Computed values

formula & system & theory & remark & result \\
\hline
a free-standing (101) film of 6 cation layers cut from rutile (P42/mnm) GeO2 & 2×1 cell, with 2 × (O added as a peroxide) on each face per 46 Å² cell & r²SCAN+rVV10 & not checked against measurements & mean cation–O bond length for 2-coordinate O at the surface 1.77 Å; average q_Bader of surface O bound to 2 cations -1.19 e; mean cation–O bond length for 3-coordinate O at the surface 1.90 Å; average q_Bader of surface O bound to 3 cations -1.28 e; mean bond length of peroxide O bound to 1 cation (at the surface) 1.83 Å; mean Bader charge of peroxide O bound to 1 cation (at the surface) -0.61 e \\
a free-standing (001) film of 4 cation layers cut from α-PbO2-type (Pbcn) SnO2 & indexed on a 4.7 × 5.7 × 5.2 Å cell, bare & r²SCAN+rVV10 & not checked against measurements; it may have no barrier to the lower form; only metastable & mean cation–O bond length for 2-coordinate O at the surface 1.98 Å; average q_Bader of surface O bound to 2 cations -1.19 e; mean cation–O bond length for 3-coordinate O at the surface 2.13 Å; average q_Bader of surface O bound to 3 cations -1.27 e \\